Within SCAN+rVV10, InBa$_{2}$Te$_{4}$ (space group #11) (remark: doubtful: it includes the strain energy of another functional's geometry) is found to have an E$_{form}$ of -1.28 eV atom⁻¹.

A film with its surfaces parallel to the (100) planes of TaTiSi (approximately 11 Å thick, indexed in the ordered unit cell, with Nb on the outermost Ti sites) was studied in DFT-PBEsol, where its density of states within about 0.2 eV of the Fermi energy equals 0.796 states/eV per atom.